Be5ZnO6 (space group P31m) / DFT (PBE) / density ρ: 3.676 g cm⁻³ / mean NN distance: 1.680 angstrom / a-axis lattice constant: 4.871 angstrom / c lattice constant: 4.539 angstrom / average distance from Be to its 4 nearest neighbors: 1.675 angstrom / average distance from Zn to its 4 nearest neighbors: 1.966 angstrom